Computed values

Fe3Ga2(0 1 0) surface [C2/m], slab: large
functional: RPBE
RPBE ΔE_ads(*O): -0.47 eV

Pd6AuAl(3 1 -2) surface [C2/m]
functional: RPBE
RPBE ΔE_ads(*O): 0.78 eV
RPBE adsorption energy of CO: -1.49 eV
difference in adsorption energy (O minus CO) calculated with the RPBE functional: 2.28 eV

CoNi3(0001) surface [P-3m1], slab: large
functional: RPBE
RPBE ΔE_ads(*O): 0.48 eV

KIr3O6(0 0 1) surface [Cmcm], slab: large
functional: RPBE
remark: relaxed again to a volume 8% larger than its try's
RPBE ΔE_ads(*O): 3.18 eV
RPBE adsorption energy of OOH: 3.47 eV
difference in adsorption energy (O minus OOH) calculated with the RPBE functional: -0.30 eV

AgAu2(01-12) surface [P-3m1], slab: large
functional: RPBE
RPBE ΔE_ads(*O): 2.17 eV
RPBE adsorption energy of OH: 1.04 eV
difference in adsorption energy (O minus OH) calculated with the RPBE functional: 1.13 eV

Sr2LuCu4O8(0 1 0) surface [Cmmm]
functional: RPBE
RPBE ΔE_ads(*O): 2.46 eV

PrNi2Sb2(1 1 2) surface [P4/nmm]
functional: RPBE
RPBE ΔE_ads(*O): -0.25 eV
RPBE adsorption energy of CO: -1.45 eV
difference in adsorption energy (O minus CO) calculated with the RPBE functional: 1.19 eV

Pd5AgAu3In(1 1 5) surface [P4/mmm]
functional: RPBE
RPBE ΔE_ads(*O): 1.68 eV
RPBE adsorption energy of OH: 0.76 eV
difference in adsorption energy (O minus OH) calculated with the RPBE functional: 0.92 eV

NiBi4(0 0 1) surface [P4/nbm]
functional: RPBE
RPBE ΔE_ads(*O): 1.36 eV
RPBE adsorption energy of OOH: 4.19 eV
difference in adsorption energy (O minus OOH) calculated with the RPBE functional: -2.83 eV

Fe13Si3(1 1 0) surface [Pm-3m]
functional: RPBE
RPBE ΔE_ads(*O): -0.66 eV

LaPt4Hg [F-43m], slab: large
functional: RPBE
remark: +0.88 eV and +0.32 eV on other faces
RPBE ΔE_ads(*O): 0.77 eV

Pt8Ag14F(0 0 1) surface [P2/m]
functional: RPBE
RPBE ΔE_ads(*O): 2.60 eV
RPBE adsorption energy of OOH: 4.22 eV
difference in adsorption energy (O minus OOH) calculated with the RPBE functional: -1.62 eV

Mg2Cr8Ir4Pd9Ag [Pm], (001) surface
functional: RPBE
RPBE ΔE_ads(*O): 0.99 eV
RPBE adsorption energy of CO: -1.22 eV
difference in adsorption energy (O minus CO) calculated with the RPBE functional: 2.21 eV

Ni13Ir3(1 1 1) surface [Amm2]
functional: RPBE
RPBE ΔE_ads(*O): 0.25 eV
RPBE ΔE_ads(*C): 1.82 eV
RPBE adsorption energy difference E_ads(C) − E_ads(O): 1.58 eV

LaPd2Ga3(10-10) surface [P6/mmm]
functional: RPBE
RPBE ΔE_ads(*O): -1.78 eV

GaZr4P2Te4(1 0 2) surface [P2/m], slab: large
functional: RPBE
RPBE ΔE_ads(*O): 0.06 eV